| crystal | system | functional | d(Al–C) in the adsorbate [angstrom] | d(C–H) in the adsorbate [angstrom] |
|---|---|---|---|---|
| Al(CH3)2 adsorbed on (110)-oriented, Al/Ir-terminated IrAl after prior adsorption of 7.8 Cl atoms per nm² | 1.02 nm² cell | rev-vdW-DF2 | 1.96 | 1.10 |